First-principles data

At the r2SCAN level, Sr₂SnSiGe (space group No. 6) shows a density of states N(E) averaged over approximately E_F ± 0.2 eV of 0.297 states/eV per atom.
At the LDA level, WTaAl₂ (space group No. 65) shows a density of states N(E) averaged over approximately E_F ± 0.2 eV of 0.594 states/eV per atom and a mean magnitude of the group velocity on the Fermi surface of 5.429 10⁵ m/s.
According to PBEsol, Sc₂TiN₃ (space group No. 71) has a density of states N(E) averaged over approximately E_F ± 0.2 eV of 0.230 states/eV per atom.
At the rSCAN level, Rh3Al5 (space group P-6m2) (remark: doubtful) shows a density of states N(E) averaged over approximately E_F ± 0.2 eV of 0.496 states/eV per atom.
According to rev-vdW-DF2, Y₃RuZn₂ (space group No. 123) has a density of states N(E) averaged over approximately E_F ± 0.2 eV of 0.811 states/eV per atom.
According to r2SCAN, CoCu₄Sn (space group No. 216) (remark: not the ground state) has a density of states N(E) averaged over approximately E_F ± 0.2 eV of 0.447 states/eV per atom, a spin polarisation near the Fermi level of -19.34 %, an elastic stiffness coefficient c11 of 173.6 GPa, an elastic stiffness coefficient c12 of 92.21 GPa and an elastic stiffness coefficient c44 of -759.5 GPa.
According to HSE06, diindium sulfide (space group No. 63) has a density of states N(E) averaged over approximately E_F ± 0.2 eV of 0.150 states/eV per atom.
At the r2SCAN level, HfV₃ (space group No. 225) shows a density of states N(E) averaged over approximately E_F ± 0.2 eV of 1.623 states/eV per atom, a mean magnitude of the group velocity on the Fermi surface of 3.490 10⁵ m/s, an unscreened plasma energy averaged over polarisation directions of 6.215 eV and a directionally averaged resistivity–mean free path product of 5.179 10⁻¹⁶ Ω m².
According to HSE06, La₃SnO (space group No. 221) has a density of states N(E) averaged over approximately E_F ± 0.2 eV of 0.670 states/eV per atom.
At the HSEsol level, Mo₂NiGa (space group No. 216) (remark: doubtful: a missing or small moment may come from starting with too little spin, or none) shows a density of states N(E) averaged over approximately E_F ± 0.2 eV of 0.664 states/eV per atom and a mean magnitude of the group velocity on the Fermi surface of 3.593 10⁵ m/s.
According to TPSS, Ta2Ru (space group P-3m1) has a density of states N(E) averaged over approximately E_F ± 0.2 eV of 0.395 states/eV per atom.
At the LDA level, CrNb (space group No. 221) (using the TiNb cell parameters) shows a density of states N(E) averaged over approximately E_F ± 0.2 eV of 1.087 states/eV per atom, a mean magnitude of the group velocity on the Fermi surface of 4.567 10⁵ m/s and a max. atomic spin moment m_s of 0.000 Bohr magnetons.